Calculations on interstitial hydrogen in amorphous indium gallium zinc oxide (In:Ga:Zn = 10:1:1) with HISS (remark: a learned potential made the glass; leaves out levels buried in the valence band) yield a σ_sites of the occupied KS H level, charge -1 of 0.20 eV. Calculations on a-Ga₂O₃ with interstitial H with HSE06 (relaxed in HSE06) (remark: a learned potential made the glass; probably too shallow; leaves out levels buried in the valence band) yield a σ_sites of the occupied KS H level, charge -1 of 0.25 eV. With r2SCAN meta-GGA, we obtain for interstitial hydrogen in amorphous indium gallium zinc oxide (In:Ga:Zn = 4:1:1) (remark: a learned potential made the glass; probably too shallow; leaves out levels buried in the valence band) a σ_sites of the occupied KS H level, charge -1 of 0.11 eV. With HSE06 (relaxed in HSE06), we obtain for hydrogen interstitial (H_i) in low-density amorphous InGaZnO₄, density 5.53 g/cc (remark: a learned potential made the glass; probably too shallow; leaves out levels buried in the valence band) a σ_sites of the occupied KS H level, charge -1 of 0.21 eV. Calculations on interstitial H in amorphous Ga-Zn-O with an Ga/Zn atomic ratio of 1/1 with HSE06 hybrid DFT (remark: a learned potential made the glass; probably too shallow; leaves out levels buried in the valence band) yield a σ_sites of the occupied KS H level, charge -1 of 0.23 eV. Calculations on interstitial hydrogen in amorphous indium gallium zinc oxide (In:Ga:Zn = 5:1:6) with HISS (remark: a learned potential made the glass; leaves out levels buried in the valence band) yield a σ_sites of the occupied KS H level, charge -1 of 0.15 eV.